DFT results

*SiCH3 → *CH3 + *Si on Mo(110) predosed with carbon to 12.5 atoms nm⁻², 1.12 nm² of surface per periodic cell / rev-vdW-DF2 (remark: this method missed its lab check on clean surfaces' barriers; the surface itself rearranges; the layer rearranges into a lower form than its reference; an adsorbed state may be short-lived; the layer has a lower arrangement that the search missed; the barrier may be too high, as the path starts above the reactants' lowest state; counts from the reactant's rearranged layer; the top may be too high, as its layer is in a higher form than the reactant's; may include a further rebuilding of the surface; the barrier may be too low, as DFT didn't follow the whole path) / reverse activation barrier from the separately adsorbed products: 2.13 eV
MoSi2(112) surface reaction MoF6* → MoF5* + F* (tetragonal structure, Si-terminated slab, 16.9 at./nm² of preadsorbed Si), 1.24 nm² of surface per periodic cell / optB88-vdW//rev-vdW-DF2 (remark: the same calculation in rev-vdW-DF2 missed its lab check on clean surfaces' barriers; the surface itself rearranges; the layer rearranges into a lower form than its reference; an adsorbed state may be short-lived; a ligand has nearly left the adsorbed molecule; the layer has a lower arrangement that the search missed; counts from the reactant's rearranged layer; only an estimate, as no saddle converged; further bonds break past the saddle) / reverse activation barrier from the separately adsorbed products: 0.66 eV
formation of 2 O* from surface-bound O2 on the (10-15) facet of Ru with C2H5 already adsorbed at an areal density of 5.9 nm⁻², 1.35 nm² of surface per periodic cell / optB88-vdW//rev-vdW-DF2 (remark: the same calculation in rev-vdW-DF2 missed its lab check on clean surfaces' barriers; the layer rearranges into a lower form than its reference; the layer has a lower arrangement that the search missed; the layer rearranges into a higher form than its reference, and a lower one may exist; the search may have missed a lower arrangement of the layer) / reverse activation barrier from the separately adsorbed products: 3.58 eV